{"formula": "clean C54-TiSi2(001)", "case": "surface Ti atom (bonded to H and 8 Si, and to Ge of the adsorbate; level with the adsorbate-free surface's top heavy atom; one of 2 alike) beside intact adsorbed GeH4, coverage 0.64 per nm²", "xc": "r2SCAN+rVV10", "remark": "the thin slab distorts; the surface is metastable, as it has a lower form; partly dissociated, with a bond stretched by over 18%; at best metastable, as a reacted form is lower", "titanium–hydrogen bond length [Å]": 1.87, "shortest Ti-Si bond distance [Å]": 2.55, "maximum bond distance r_max(Ti–Si) [Å]": 3.01, "Ti(surface)-Ge(adsorbate) bond distance [Å]": 2.99}